First-principles data

According to B3LYP, tetragonal Na₂PdH₄ (space group I4/mmm) has a calculated largest spacing between adjacent energy levels near the Fermi level of 3.900 eV and a calculated electronic gap between occupied and empty levels of 3.900 eV. At the GAM level, L12 NbRu3 (space group Pm-3m) shows a density of electronic states g(E) within roughly 0.4 eV on either side of the Fermi level of 1.198 states/eV per atom. According to HSE12s, a (110) slab of tetragonal Hf₄MoPd₃ (space group P4/mmm) (11.5 Å slab) has a density of electronic states g(E) within roughly 0.2 eV on either side of the Fermi level of 0.753 states/eV per atom. At the PBEsol level, carbon-site nitrogen (NC) (site 1 of 3) in rhombohedral Zr₄NbC₅ (space group R3̄m) (doped with 20% nitrogen) shows a density of electronic states g(E) within roughly 0.4 eV on either side of the Fermi level of 0.252 states/eV per atom. Measurements on undoped InP (zinc-blende, F-43m) find a band gap of 1.29 eV. According to r2SCAN, indium-site palladium (PdIn) in zincblende InP (space group F4̄3m) (1-in-16 replacement) (remark: doubtful: the moment doesn't fit the electron count, so bands are partly filled on this k-mesh) has a calculated largest spacing between adjacent energy levels near the Fermi level of 0.386 eV and a calculated electronic gap between occupied and empty levels of 0.000 eV. At the r2SCAN level, a (010) slab of monoclinic Cd₄SSe₃ (space group C2/m) (3.9 Å slab) shows a conduction band minimum below the vacuum level of 4.16 eV. According to WC, Cs3Au2I (space group C2/c) (remark: doubtful) has an effective mass of electrons of 0.74 m_e. At the PET-MAD-S 1.6 (machine-learned potential) level, a neutral H interstitial in PbSn4Se5 (space group C2/m) (30-atom cell, from the pure elements) shows a ΔEf of 1.16 eV. At the PBEsol level, bismuth-site rhenium (ReBi) in tetragonal Bi₂O₂Se (space group I4/mmm) (1-in-18 replacement) shows a net spin magnetic moment per cell of 1.926 μ_B. According to r2SCAN, a neutral rhodium vacancy defect (VRh) in monoclinic Rh₂CuAl₈ (space group C2/m) (cell size N_atoms = 33) has a density of electronic states g(E) within roughly 0.4 eV on either side of the Fermi level of 0.277 states/eV per atom. According to PBEsol, sulfur-site bromine (BrS) (site 3 of 8) in trigonal Mg₂HgZn₅S₈ (space group P3m1) (1-in-24 replacement) has a calculated largest spacing between adjacent energy levels near the Fermi level of 0.690 eV and a calculated electronic gap between occupied and empty levels of 0.000 eV. At the HSE06+D3(BJ) level, a sheet of GeSeTe (space group Pmm2) (2 layers) shows a density of electronic states g(E) within roughly 0.2 eV on either side of the Fermi level of 0.193 states/eV per atom. According to PBEsol, Pb3O4 (space group Pbam) has a unit-cell parameter a of 6.799 angstrom, a b of 9.932 angstrom and a c lattice constant of 3.445 angstrom. At the r2SCAN level, a neutral iridium vacancy defect (VIr) in cubic HfZrMoIr (space group F4̄3m) (cell size N_atoms = 32) shows a mean outward relaxation of the nearest neighbours around the defect of -0.011 angstrom and a maximum atomic displacement in the host lattice of 0.043 angstrom. According to r2SCAN, monoclinic SnPb₄Si (space group Cm) has a calculated density of 7.388 g/cm³, a mean distance to the closest neighbouring atom of 2.749 angstrom, a unit-cell parameter a of 15.60 angstrom, a b of 4.643 angstrom, a c lattice constant of 6.707 angstrom and a lattice angle β of the conventional cell of 115.5 deg. According to PET-OMAD-S (machine-learned potential), a Bi-for-Al substitution in A15 Mo3Al (space group Pm-3n, no. 223) (1 in 8) has a substitution energy of 2.45 eV. According to PBEsol, orthorhombic SnSi₂O₆ (space group C222) has a volume of 16.3 A^3/atom. According to r2SCAN, a (110) slab of monoclinic fergusonite LuNbO₄ (4.7 Å slab) has a conduction band minimum below the vacuum level of 2.38 eV. At the r2SCAN level, oxygen-site phosphorus (PO) (site 1 of 4) in orthorhombic PbB₄O₇ (space group Pmn2₁) (1-in-28 replacement) shows a net spin magnetic moment per cell of 1 μ_B and a maximum atom-resolved spin moment of 0.312 μ_B. At the sX-LDA level, an isolated sheet of rhombohedral Ca₂SCl₂ (space group R3̄m) (1 ML) shows a VBM depth below vacuum of 7.77 eV. According to HSE06, a neutral palladium-on-aluminum antisite defect (PdAl) (next to 6 Al, 2 Pd and 6 Ru) in orthorhombic Ru₃PdAl₄ (space group Pmmm) (cell size N_atoms = 32) has a density of electronic states g(E) within roughly 0.4 eV on either side of the Fermi level of 0.286 states/eV per atom. According to r2SCAN+rVV10, a (010) slab of orthorhombic ZnVO₃ (space group Cmcm) (10.2 Å slab) has a calculated energy band gap of 1.34 eV. According to r2SCAN+rVV10, tin-site cadmium (CdSn) in cubic La₂Sn₂O₇ (space group Fd3̄m) (1-in-8 replacement) has a net spin magnetic moment per cell of 2 μ_B and a maximum atom-resolved spin moment of 0.252 μ_B. At the r2SCAN level, a neutral copper-on-palladium antisite defect (CuPd) (site 2 of 5) in tetragonal Pd₁₂CuSn₃ (space group P4/mmm) (32-atom simulation cell, with respect to the elemental phases) shows a ΔEf of 0.36 eV. At the PET-MAD-S 1.6 (machine-learned potential) level, Rb4In4Po3Te (space group Cm) shows a vt (polycrystal) of 1.437 km s⁻¹ and an elastic Debye temperature θD of 137.8 K. At the HSE06 level, a neutral N vacancy (site 4 of 5) in InAl5N5P (space group Cm) (36-atom cell, from the pure elements) (remark: doubtful: it includes the strain energy of another functional's geometry) shows a ΔEf of 2.72 eV. At the r2SCAN+SOC level, Pt10PbGeP2 (space group I4/mmm) (remark: doubtful: it includes the strain energy of another functional's geometry) shows an enthalpy of mixing ΔH_mix from the P4/mmm end members Pt₅PbP and Pt₅GeP of 12.14 meV/atom. According to r2SCAN+D3(BJ)+SOC, Se substituting for S (next to 2 In, 3 Na and 1 Tl) in Na2TlInS4 (space group P2/m) (1 in 16) has a calculated largest spacing between adjacent energy levels near the Fermi level of 1.038 eV and a calculated electronic gap between occupied and empty levels of 1.038 eV. At the PET-OMat-S (machine-learned potential) level, tetragonal FeCo₃Ga₂ (space group P4/mmm) (remark: without LO-TO splitting) shows a top zone-centre optical mode of 279 cm⁻¹. According to r2SCAN, a (100) slab of tetragonal Ag₈Sb (space group I4/mmm) (13.0 Å slab) has a mean distance to the closest neighbouring atom of 2.834 angstrom, a separation of the film's two opposite outermost atomic planes of 11.46 angstrom and a shortest interatomic distance d_min of 2.763 angstrom. At the HSE06 level, a neutral magnesium vacancy defect (VMg) (site 1 of 2) in rhombohedral Mg₅ZnO₆ (space group R32) (cell size N_atoms = 48) shows a calculated largest spacing between adjacent energy levels near the Fermi level of 3.557 eV, a calculated electronic gap between occupied and empty levels of 0.000 eV, a net spin magnetic moment per cell of 0.000 μ_B and a maximum atom-resolved spin moment of 0.399 μ_B. According to MS1, cadmium-site gallium (GaCd) (next to 1 Se and 5 Te) in tetragonal Cd₂SeTe (space group P4/nmm) (doped with 12.5% gallium) has a density of electronic states g(E) within roughly 0.4 eV on either side of the Fermi level of 0.208 states/eV per atom.